Crystal; Space group; Theory; Bulk modulus B0 [GPa]
CaCd2Sb2; P-3m1; DFT-r2SCAN; 45